| formula | symmetry | case | functional | remark | result | measured |
|---|---|---|---|---|---|---|
| orthorhombic cobalt copper silicide CoCuSi₂ | Pmc2₁ | (010) facet, thickness t = 5.6 Å | PBEsol | - | mean distance to the nearest neighbour 2.311 Å; distance between the film's outermost nuclei 4.407 Å; shortest distance between two atoms 2.299 Å | - |
| wurtzite silicon carbide | - | - | MACE-MPA-0+D3(BJ) (machine-learned potential) | - | formation energy -0.31 eV per atom | SiC (cubic, beta, F-43m): formation enthalpy = -65.3 kJ/mol (298.15 K) |
| rhombohedral Al₂NP | R3m | substitutional Si impurity at the Al site (4-fold site), substitution level 1/26 | r2SCAN | doubtful | substitution energy 0.39 eV | - |
| orthorhombic BiSbS₂I₂ | Pmn2₁ | 2D sheet, 1 monolayer | PBE+D3 | - | cleavage energy 0.40 J/m² | - |
| NbSiC2 | P63mc | (11-20) surface, 4.8 Å film | r2SCAN | - | density of states within about 0.2 eV of the Fermi level 0.222 states/eV per atom | - |
| tetragonal Ga₂AlPAs₂ | I4̄m2 | (100) facet, thickness t = 7.9 Å | PBE | - | ionization potential 5.10 eV | - |
| trigonal Ga₈Te₄SeS₃ | P3m1 | - | PBEsol+D3(BJ) | doubtful: it includes the strain energy of another functional's geometry | energy of mixing from Ga2TeSe and Ga2TeS in the P-6m2 structure 1.064 meV/atom | - |
| rhombohedral ordered AlSe₀.₅S₀.₅ | R3m | neutral Al vacancy (site 1 of 4), 32-atom host supercell | HSE06 | doubtful | theoretical widest gap near the Fermi level 1.091 eV; net spin moment of the cell 0.500 μB; largest spin moment on one atom 0.024 μB | - |
| rhombohedral PbSiCS | R3m | 2D sheet, 1 monolayer | PBE+D3(BJ) | - | mean electron effective mass 0.24 electron masses | - |
| In2TeS2 | Cc | - | PBEsol | doubtful | mean electronic relative permittivity 8.126; long-wavelength refractive index (mean over directions) 2.851 | - |
| tetragonal Na₂Ti₂Sb₂O | I4/mmm | - | LDA | - | density of states within about 0.4 eV of the Fermi level 0.494 states/eV per atom | - |
| trigonal gallium aluminum antimonide GaAl₂Sb₃ | P3m1 | (112̄0) facet, thickness t = 10.9 Å | PBEsol | - | theoretical band gap 0.43 eV | - |